We ran r²SCAN+rVV10 on a surface Ru atom (bonded to 6 Al and 4 Ru, and to Si of the adsorbate; level with the adsorbate-free surface's top heavy atom) beside reacted SiF4 (split into F3Si (on Ru) and F (on Al and Ru)) on pristine RuAl (110) facet (coverage = 1.00/nm2) (remark: other products may be lower) and found that its min. Ru-Al bond distance is 2.50 angstrom, its maximum Ru–Al bond length is 2.64 angstrom, its smallest bond length d(Ru–Ru) is 2.83 angstrom, its length of the longest ruthenium–ruthenium bond is 3.07 angstrom and its substrate–adsorbate bond distance d(Ru–Si) is 2.33 angstrom.